Computed values

otherwise H-passivated Si(110) surface, reaction SiH2Cl2(g) → SiHCl2* + H* (dissociative adsorption) at two top atoms that surface each other across a trough (bare Si and bare Si), in-plane supercell area 1.25 nm² by transition-state theory on r2SCAN+rVV10 (remark: this method missed its lab check on barriers; a barrierless path may exist) => log₁₀ of the rate of crossing the barrier from the gas, per free site, in s⁻¹, at p = 1 Torr and T = 400 °C 3.1, log₁₀ of the rate of crossing the barrier from the gas, per free site, in s⁻¹, at p = 1 Torr and T = 600 °C 2.8, log₁₀ of the rate of crossing the barrier from the gas, per free site, in s⁻¹, at p = 1 Torr and T = 800 °C 2.7, log₁₀ of the rate of crossing the barrier from the gas, per free site, in s⁻¹, at p = 1 Torr and T = 1000 °C 2.7
α-quartz SiO2(0001) surface with 9.7 geminal OH groups per nm², etch step (*O)2SiF2 + CH2F2(g) → (*O)SiF3 + *OCH2F (CH2F2 breaking the Si-O back bond), A_cell = 1.44 nm² by transition-state theory on RPBE//r2SCAN+rVV10 (remark: r2SCAN+rVV10 missed its lab check on barriers; a lower path may exist) => base-10 logarithm of the reaction rate in s⁻¹ per unoccupied site, starting from the gaseous reactant at 1 Torr and 25 °C -63.2, base-10 logarithm of the reaction rate in s⁻¹ per unoccupied site, starting from the gaseous reactant at 1 Torr and 250 °C -35.7, base-10 logarithm of the reaction rate in s⁻¹ per unoccupied site, starting from the gaseous reactant at 1 Torr and 600 °C -20.9